{"formula": "GaInZnO4", "sg": "R3m", "case": "Be_{Ga} center, modeled as ordered, q = +1 defects at 1E20/cm³, no phonon scattering by electrons or holes", "xc": "r2SCAN + T-matrix and Boltzmann transport", "remark": "this method missed its lab check on dopants that give free carriers; the defect's scattering is probably a little low; the real, disordered material conducts heat much less well", "mean phonon relaxation rate due to defect scattering at 0.5 THz [ns⁻¹]": 0.029, "mean phonon relaxation rate due to defect scattering at 1 THz [ns⁻¹]": 0.46, "mean phonon relaxation rate due to defect scattering at 1.5 THz [ns⁻¹]": 3.3, "mean phonon relaxation rate due to defect scattering at 2 THz [ns⁻¹]": 54, "mean phonon relaxation rate due to defect scattering at 3 THz [ns⁻¹]": 87, "mean phonon relaxation rate due to defect scattering at 4 THz [ns⁻¹]": 75}
{"formula": "diamond-cubic Ge", "case": "P_{i} center, defects of charge -1 at 1 × 10²⁰ cm⁻³, no scattering by free electrons or holes", "xc": "r2SCAN + T-matrix and Boltzmann transport", "remark": "this method missed its lab check on dopants that give free carriers; rough, as its electronic state depends on the k-points; rough, as an atom is too loosely held to be harmonic; sensitive to a small gap between the defect's levels", "mean phonon relaxation rate due to defect scattering at 0.5 THz [ns⁻¹]": 0.059, "mean phonon relaxation rate due to defect scattering at 1 THz [ns⁻¹]": 1.3, "mean phonon relaxation rate due to defect scattering at 1.5 THz [ns⁻¹]": 58, "mean phonon relaxation rate due to defect scattering at 2 THz [ns⁻¹]": 100, "mean phonon relaxation rate due to defect scattering at 3 THz [ns⁻¹]": 77, "mean phonon relaxation rate due to defect scattering at 4 THz [ns⁻¹]": 54}
{"formula": "AlSb", "sg": "F-43m", "case": "Zn_{i} center, neutral charge state, defect density 1×10²⁰ cm⁻³", "xc": "r2SCAN + T-matrix and Boltzmann transport", "remark": "this method missed its lab check", "mean phonon relaxation rate due to defect scattering at 0.5 THz [ns⁻¹]": 0.11, "mean phonon relaxation rate due to defect scattering at 1 THz [ns⁻¹]": 3.7, "mean phonon relaxation rate due to defect scattering at 1.5 THz [ns⁻¹]": 120, "mean phonon relaxation rate due to defect scattering at 2 THz [ns⁻¹]": 67, "mean phonon relaxation rate due to defect scattering at 3 THz [ns⁻¹]": 31}
{"formula": "3C-SiC", "sg": "F-43m", "case": "interstitial Mn, charge +2, 5 unpaired electrons, no free-carrier scattering, 1e20 defects/cm³", "xc": "HSE06 (partly with r2SCAN force constants) + T-matrix and Boltzmann transport", "remark": "the same calculation in r2SCAN missed its lab check on dopants that give free carriers; the defect's scattering is probably a little low; leaves out scattering by the defect's spin or reorientation", "mean phonon relaxation rate due to defect scattering at 2 THz [ns⁻¹]": 0.38, "mean phonon relaxation rate due to defect scattering at 3 THz [ns⁻¹]": 2.5, "mean phonon relaxation rate due to defect scattering at 4 THz [ns⁻¹]": 12, "mean phonon relaxation rate due to defect scattering at 6 THz [ns⁻¹]": 190, "mean phonon relaxation rate due to defect scattering at 8 THz [ns⁻¹]": 150, "mean phonon relaxation rate due to defect scattering at 12 THz [ns⁻¹]": 140}
{"formula": "zinc-blende GaSb", "sg": "F-43m", "case": "Hf_{Ga} center, defects of charge +1 at 1 × 10²⁰ cm⁻³, no scattering by free electrons or holes", "xc": "r2SCAN + T-matrix and Boltzmann transport", "remark": "this method missed its lab check on dopants that give free carriers; the defect's scattering is probably a little low", "mean phonon relaxation rate due to defect scattering at 0.5 THz [ns⁻¹]": 0.30, "mean phonon relaxation rate due to defect scattering at 1 THz [ns⁻¹]": 11, "mean phonon relaxation rate due to defect scattering at 1.5 THz [ns⁻¹]": 120, "mean phonon relaxation rate due to defect scattering at 2 THz [ns⁻¹]": 56, "mean phonon relaxation rate due to defect scattering at 3 THz [ns⁻¹]": 8.5}
{"formula": "cubic BN", "case": "Mg_{i} center, neutral charge state, defect density 1×10²⁰ cm⁻³", "xc": "PBEsol (partly with r2SCAN force constants) + T-matrix and Boltzmann transport", "remark": "the same calculation in r2SCAN missed its lab check; from a small supercell, whose images affect the defect strongly", "mean phonon relaxation rate due to defect scattering at 3 THz [ns⁻¹]": 1.6, "mean phonon relaxation rate due to defect scattering at 4 THz [ns⁻¹]": 6.4, "mean phonon relaxation rate due to defect scattering at 6 THz [ns⁻¹]": 120, "mean phonon relaxation rate due to defect scattering at 8 THz [ns⁻¹]": 330, "mean phonon relaxation rate due to defect scattering at 12 THz [ns⁻¹]": 210, "mean phonon relaxation rate due to defect scattering at 16 THz [ns⁻¹]": 220}
{"formula": "zinc-blende BP", "sg": "F-43m", "case": "Ti_{i} center, defect conc. 1E20/cm3, q = +1, 3 unpaired e⁻, excl. free-carrier scattering", "xc": "HSE06 (partly with r2SCAN force constants) + T-matrix and Boltzmann transport", "remark": "the same calculation in r2SCAN missed its lab check on dopants that give free carriers; leaves out scattering by the defect's spin or reorientation", "mean phonon relaxation rate due to defect scattering at 1.5 THz [ns⁻¹]": 0.12, "mean phonon relaxation rate due to defect scattering at 2 THz [ns⁻¹]": 0.39, "mean phonon relaxation rate due to defect scattering at 3 THz [ns⁻¹]": 2.2, "mean phonon relaxation rate due to defect scattering at 4 THz [ns⁻¹]": 7.9, "mean phonon relaxation rate due to defect scattering at 6 THz [ns⁻¹]": 62, "mean phonon relaxation rate due to defect scattering at 8 THz [ns⁻¹]": 180}
{"formula": "zinc-blende GaP", "sg": "F-43m", "case": "C_{i} center, 1 × 10²⁰ cm⁻³ defects in the +1 charge state, 1 unpaired electron each, excluding scattering by free carriers", "xc": "PBEsol (partly with r2SCAN force constants) + T-matrix and Boltzmann transport", "remark": "the same calculation in r2SCAN missed its lab check on dopants that give free carriers; the defect's scattering is probably a little low; leaves out scattering by the defect's spin or reorientation; from a small supercell, whose images affect the defect strongly", "mean phonon relaxation rate due to defect scattering at 0.5 THz [ns⁻¹]": 0.057, "mean phonon relaxation rate due to defect scattering at 1 THz [ns⁻¹]": 1.2, "mean phonon relaxation rate due to defect scattering at 1.5 THz [ns⁻¹]": 13, "mean phonon relaxation rate due to defect scattering at 2 THz [ns⁻¹]": 93, "mean phonon relaxation rate due to defect scattering at 3 THz [ns⁻¹]": 64}